HSE06 gives Ru_i in tausonite (SrTiO3) a shortest Ru–O bond length, q = +4 of 1.89 Å, a shortest Ru–O bond length, q = +3 of 1.92 Å, a shortest Ru–O bond length, q = +1 of 2.01 Å and a shortest Ru–O bond length, q = 0 of 2.09 Å. HSE06 predicts that Ru on Al's site in rhombohedral LaAlO3 (space group R-3c) has a shortest Ru–O bond length, q = -1 of 2.06 Å and a Ru dopant offset from the lattice site at q = -1 of 0.00 Å. DD-RSH-CAM gives Ru on Ti's site in tetragonal PbTiO3 (space group P4mm) a shortest Ru–O bond length, q = -2 of 2.08 Å, a Ru dopant offset from the lattice site at q = -2 of 0.35 Å, a shortest Ru–O bond length, q = -4 of 1.94 Å and a Ru dopant offset from the lattice site at q = -4 of 0.96 Å. r²SCAN gives Ru_Hf in Hf1 O4 Si1 (space group I41/amd) (remark: this charge state isn't settled) a shortest Ru–O bond length, q = 0 of 2.04 Å, a Ru dopant offset from the lattice site at q = 0 of 0.03 Å, a shortest Ru–O bond length, q = -2 of 2.11 Å and a Ru dopant offset from the lattice site at q = -2 of 0.49 Å. HSE06 gives Ru on Y's site in YAG (Y3Al5O12) (space group Ia-3d) a shortest Ru–O bond length, q = +2 of 1.94 Å, a Ru dopant offset from the lattice site at q = +2 of 0.43 Å, a shortest Ru–O bond length, q = +1 of 2.00 Å, a Ru dopant offset from the lattice site at q = +1 of 0.49 Å, a shortest Ru–O bond length, q = 0 of 2.05 Å and a Ru dopant offset from the lattice site at q = 0 of 0.48 Å. HSE06 predicts that Ru_i in rhombohedral YOF has a shortest Ru–O bond length, q = -2 of 2.14 Å. r²SCAN predicts that Ru_Li in LiNbO3-type LiTaO3 has a shortest Ru–O bond length, q = +2 of 2.04 Å, a Ru dopant offset from the lattice site at q = +2 of 0.31 Å, a shortest Ru–O bond length, q = +1 of 2.10 Å, a Ru dopant offset from the lattice site at q = +1 of 0.39 Å, a shortest Ru–O bond length, q = 0 of 2.13 Å and a Ru dopant offset from the lattice site at q = 0 of 0.39 Å. r²SCAN predicts that Ru_Zr in m-ZrO2 has a shortest Ru–O bond length, q = -4 of 2.04 Å and a Ru dopant offset from the lattice site at q = -4 of 0.55 Å. HSE06 gives Ru_Te in paratellurite (TeO2) (remark: this charge state isn't settled) a shortest Ru–O bond length, q = 0 of 1.82 Å, a Ru dopant offset from the lattice site at q = 0 of 0.24 Å, a shortest Ru–O bond length, q = -1 of 1.92 Å, a Ru dopant offset from the lattice site at q = -1 of 0.51 Å, a shortest Ru–O bond length, q = -3 of 1.97 Å and a Ru dopant offset from the lattice site at q = -3 of 0.20 Å. DD-RSH-CAM predicts that Ru_i in monoclinic HfO2 (space group P21/c) has a shortest Ru–O bond length, q = +5 of 1.87 Å, a shortest Ru–O bond length, q = +4 of 1.88 Å, a shortest Ru–O bond length, q = +3 of 1.97 Å, a shortest Ru–O bond length, q = +2 of 2.02 Å, a shortest Ru–O bond length, q = +1 of 2.05 Å and a shortest Ru–O bond length, q = 0 of 2.08 Å. r2SCAN+rVV10 predicts that Ru_i in tetragonal SnO has a shortest Ru–O bond length, q = +2 of 2.19 Å and a shortest Ru–O bond length, q = +1 of 2.20 Å. r²SCAN gives Ru on Be's site in wurtzite BeO (space group P63mc) a shortest Ru–O bond length, q = -3 of 2.03 Å, a Ru dopant offset from the lattice site at q = -3 of 0.26 Å, a shortest Ru–O bond length, q = -4 of 1.98 Å and a Ru dopant offset from the lattice site at q = -4 of 0.55 Å. HSE06 gives Ru_Pb in O6 Pb2 Ti1 Zr1 (space group R3m) (3a site, CN = 9 (O), d_avg = 2.77 Å) (remark: this charge state isn't settled) a shortest Ru–O bond length, q = 0 of 2.02 Å, a Ru dopant offset from the lattice site at q = 0 of 1.37 Å, a shortest Ru–O bond length, q = -1 of 2.04 Å, a Ru dopant offset from the lattice site at q = -1 of 1.51 Å, a shortest Ru–O bond length, q = -2 of 2.11 Å and a Ru dopant offset from the lattice site at q = -2 of 2.04 Å. DD-RSH-CAM predicts that Ru_i in B-Ta2O5 has a shortest Ru–O bond length, q = +6 of 1.84 Å, a shortest Ru–O bond length, q = +5 of 1.88 Å, a shortest Ru–O bond length, q = +4 of 1.90 Å, a shortest Ru–O bond length, q = +3 of 1.95 Å, a shortest Ru–O bond length, q = +2 of 2.03 Å and a shortest Ru–O bond length, q = +1 of 2.03 Å. HSE06 gives Ru_Nb in ferroelectric LiNbO3 (space group R3c) a shortest Ru–O bond length, q = -3 of 2.04 Å and a Ru dopant offset from the lattice site at q = -3 of 0.20 Å. DD-RSH-CAM gives Ru_Si in sinoite (Si2ON2) a shortest Ru–O bond length, q = -1 of 1.91 Å, a Ru dopant offset from the lattice site at q = -1 of 0.30 Å, a shortest Ru–O bond length, q = -2 of 1.95 Å, a Ru dopant offset from the lattice site at q = -2 of 0.40 Å, a shortest Ru–N bond length, q = -3 of 2.06 Å and a Ru dopant offset from the lattice site at q = -3 of 0.65 Å.